Computed values

substitutional Mo on the Cu site in amorphous Cu50Zr50, site average | r2SCAN meta-GGA (remark: not checked against measurements; a learned potential made the glass; some hops end in hardly any well; only 2 sites gave a value; sites were chosen for an easy hop of the host's atom) | vacancy exchange barrier with a neighboring Cu vacancy 0.93 eV